First-principles data

crystal, symmetry, system, method, remark, result, experiment
Zn2Rh3Ba, P6/mmm, -1.2% biaxial strain in the (0001) plane, vdW-DF-C09, "doubtful: the average over energy may be far from the value at the Fermi level itself, and can even change the other way", DOS within ~0.2 eV of EF 1.149 states/eV per atom, -
Al4CoSc2Ge2, I4/mmm, -, r2SCAN+SOC, -, DOS within ~0.2 eV of EF 0.237 states/eV per atom, -
NbZrO4, I-4m2, -, SCAN, -, DOS within ~0.2 eV of EF 0.762 states/eV per atom, -
eta-Sn4Au, Ccce, +1.8% shear strain between [001] and [100], revTPSS, -, DOS within ~0.2 eV of EF 0.447 states/eV per atom, -
ScGdSi, I4/mmm, +3% biaxial strain in the (001) plane, PBEsol, -, DOS within ~0.2 eV of EF 0.904 states/eV per atom; DOS spin polarization near EF 12.48 %; max. atomic spin moment ms 6.979 μ_B; strain energy 18.06 meV per atom; mean in-plane stress (negative in compression) 4.203 GPa, -
NiAu5P, P4/mmm, -, r2SCAN, -, DOS within ~0.2 eV of EF 0.576 states/eV per atom; Hill shear modulus 22.97 GPa; modulus of elasticity (Hill average) 65.17 GPa; second-order elastic constant C11 167.4 GPa; second-order elastic constant C12 120.1 GPa; second-order elastic constant C13 119.3 GPa, -
L12 SnPt3, Pm-3m, -, vdW-DF-cx, -, DOS within ~0.2 eV of EF 0.308 states/eV per atom; mean Fermi velocity ⟨vF⟩ 3.015 10⁵ m/s, -
FeSc2Mg, P4/mmm, -, AM05, -, DOS within ~0.2 eV of EF 0.484 states/eV per atom, -
chromium monoxide, P42/mmc, -, MS0, not the ground state, DOS within ~0.2 eV of EF 0.247 states/eV per atom; mean Fermi velocity ⟨vF⟩ 5.376 10⁵ m/s; DOS spin polarization near EF -32.25 %; max. atomic spin moment ms 3.146 μ_B, -
Ir8Ge, I4/mmm, -, r2SCAN, -, DOS within ~0.2 eV of EF 1.137 states/eV per atom, -
Pt3V, P63/mmc, -, PBEsol, doubtful: two programs disagree under PBEsol, DOS within ~0.2 eV of EF 1.222 states/eV per atom; max. atomic spin moment ms 0.081 μ_B, "Pt3V (phase not stated): ordered moment 1 μB (for V, 1.7 K, atomically ordered)"